{"formula": "hexagonal Ba3InCl3F6", "sg": "P63/m", "xc": "HSE06", "electronic permittivity": 2.64, "refractive index": 1.63, "birefringence": 0.039, "reflectance below the gap": 0.057, "electronic polarisability [Å³ per formula unit]": 22.4}